First-principles data

orthorhombic Fe-Pd-Pt compound FePd<sub>2</sub>Pt (space group No. 47), at the lattice parameters of FeCo<sub>2</sub>Pt
functional: DFT-PBEsol
total magnetic moment per atom: 0.84 μB/atom

rhombohedral Gd<sub>2</sub>MnAlO<sub>6</sub> (gadolinium manganese aluminum oxide) (space group No. 148)
functional: DFT-r2SCAN
total magnetic moment per atom: 1.80 μB/atom

rhombohedral Co<sub>3</sub>AlB<sub>6</sub>O<sub>15</sub> (space group No. 146)
functional: PBE+U
total magnetic moment per atom: 0.00 μB/atom

W3MoCrN5 (space group P3m1), +0.5% uniaxial strain along [0001]
functional: DFT-PBEsol
remark: doubtful
total magnetic moment per atom: 0.06 μB/atom